First-principles data

We ran r2SCAN meta-GGA on the (120) surface plane of tetragonal In4Pd17Se4 [I4/m] and found that its E_surf is 1.0 J/m².
When Mg2Zn5 [P6/mmm] (no spin) is calculated with r2SCAN meta-GGA, the average volume per atom is 16 Å3/atom.
We ran r2SCAN meta-GGA on the (01-15) surface plane of rhombohedral MgCa3Te4 [R-3m] and found that its E_surf is 0.4 J/m².
We ran r2SCAN meta-GGA on the (11-20) surface of Ta5W2 [R-3m] and found that its E_surf is 2.8 J/m².
We ran HSE06 hybrid DFT on cubic Bi4Au3Dy3 [I-43d] (remark: 4f levels left out) and found that its calculated bandgap is 0.7 eV.
When orthorhombic MoVKO6 [Pnma] is calculated with HSE06 hybrid DFT, the calculated minimum vertical gap between the valence and conduction bands is 4.45 eV.
We ran HSE06 hybrid DFT on cubic K3SbTe3 [P213] and found that its calculated bandgap is 2.4 eV.
We ran r2SCAN+U on rhombohedral ScNi2BiO6 [R3] and found that its theoretical density is 6.83 g/cm^3 and its energy relative to competing phases is 7 meV atom⁻¹.
When LaPdIn5 [P4/mmm] is calculated with GGA-PBEsol, the formation energy is -0.5 eV per atom.
When BaMgSiO4 [P63] is calculated with G0W0 with spin-orbit coupling, the calculated bandgap is 7.1 eV.
When rhombohedral CrGa7Ag8O16 [R-3m] is calculated with HSE06 hybrid DFT, the formation energy is -1.3 eV per atom.
When monoclinic Pb2BrCl3 [C2/m] is calculated with r2SCAN with spin-orbit coupling, the VB-edge spin splitting Δv from r2SCAN is 0.000 meV, the linear spin-splitting coefficient at the valence band maximum (r2SCAN) is 0.00 eV Å, the Rashba contribution to the spin texture at the valence band edge (r2SCAN) is 0.00 %, the conduction-band-edge spin splitting calculated with r²SCAN is 0.000 meV and the r2SCAN k-linear spin-splitting coefficient at the CBM is 0.00 eV Å.